Computed values

According to PBE, the ordered Hf0.5Zr0.5O2(1 0 0) surface (space group No. 119) (6.0 Å film) (remark: doubtful: it includes the strain energy of another functional's geometry) has a specific surface energy of 0.9 J/m².
At the PET-MAD-S 1.6+D3(BJ) (machine-learned potential) level, the Ga2CaP2(11-20) surface (space group No. 194) (3.9 Å film) shows a specific surface energy of 0.9 J/m².